First-principles data

Within r2SCAN meta-GGA, a Rb-for-Cs substitution (Rb_Cs) in AgCsCl3 (I4/mmm) (substituted fraction x = 1/6) is found to have a substitution energy of 0.19 eV. In substituting for Si in PtNiSi (P4/nmm) (1 in 8) was studied in r2SCAN meta-GGA, where its substitution energy equals 1.58 eV.